DFT results

With r²SCAN+rVV10, we obtain for In2ZrSe3 (space group P2_1/m) (under biaxial strain of +2.4% in the (010) plane) an E_strain of 4.424 meV per atom and a mean in-plane stress σ_∥ (positive = tensile) of 1.017 GPa.
Calculations on LaYO3 (space group R-3) (under biaxial strain of -1.5% in the (11-20) plane) with PET-MAD-S 1.6 (machine-learned potential) yield an E_strain of 3.960 meV per atom and a mean in-plane stress σ_∥ (positive = tensile) of -2.700 GPa.
Calculations on Pb6SSe4Te (space group P3m1) (under biaxial strain of +1.2% in the (0001) plane) with SevenNet-0 (machine-learned potential) yield an E_strain of 1.271 meV per atom and a mean in-plane stress σ_∥ (positive = tensile) of 0.547 GPa.
With SevenNet-l3i5+D3(BJ) (machine-learned potential), we obtain for In4AlPAs4 (space group Cm) (under biaxial strain of +1% in the (001) plane) an E_strain of 1.499 meV per atom and a mean in-plane stress σ_∥ (positive = tensile) of 0.893 GPa.